Computed values

Cs2Hg2Br2I3Cl (Pm), +0.8% strain applied along the [001] axis / HSE06 (remark: doubtful: it relaxed to a cell whose proportions differ from the given one's by over 8%) / calculated band gap E_g: 3.38 eV
NbPt4S4Se6 (P3m1) / r²SCAN+D3(BJ) / formation energy from the elements: -0.57 eV per atom
BaScRhO6 (P312) / revTPSS / magnetic moment per atom: 0.22 μB per atom
Ca4Cu8GaGeAs6 (I-42m) / HSE06 / formation energy from the elements: -0.57 eV per atom
ZnSe / GW (G0W0@PBEsol) / calculated band gap E_g: 2.36 eV [measured: band gap 2.82 eV]
Fe5Ge (Cmmm) / PBEsol (remark: doubtful: it relaxed to a cell whose proportions differ from the given one's by over 8%) / atomic volume: 11.1 Å3/atom
Ti2MoGe2 (P4/mbm) / PBEsol (remark: without LO-TO splitting) / highest Γ-point phonon frequency: 341 1/cm
C24H28N2O4 (C2/c), at p = 3 GPa / r²SCAN+D3(BJ) / harmonic mean of the directional hole effective masses: 2.032 m_e